Simulation summary

We ran r2SCAN+rVV10 on tetragonal Tl4Sb (P4/mcc) and found that its magnetic moment per atom is 0.0 μ_B/atom.
We ran r2SCAN+rVV10 on the (112) surface plane of tetragonal La4Sb2O (I4/mmm) and found that its surface energy σ is 0.8 J/m2.